Simulation summary

Calculations on Mg4Pd3Au (R-3m) with DFT-r2SCAN yield a lattice constant a of 4.501 Å, a lattice constant c of 22.07 Å, a density of 7.890 g/cm³, a mean distance to the nearest neighbour of 2.726 Å and a shortest distance between two atoms of 2.718 Å.
Calculations on a substitutional Sr impurity at the W site in monoclinic magnesium tungstate (1 in 8) with DFT-HSE06 yield a lattice constant a of 4.819 Å, a lattice constant b of 5.825 Å, a lattice constant c of 4.963 Å, a mean distance from the doped site to its 6 nearest neighbours of 2.520 Å and a change in volume per atom of 6.221 %.
Calculations on Rh3BaGe2 (Imma) with DFT-r2SCAN yield a lattice constant a of 7.306 Å, a lattice constant b of 10.18 Å and a lattice constant c of 5.865 Å.
With DFT-r2SCAN, we obtain for AlInB2N4 (Pm) a lattice constant a of 4.745 Å, a lattice constant b of 2.894 Å and a lattice constant c of 5.276 Å.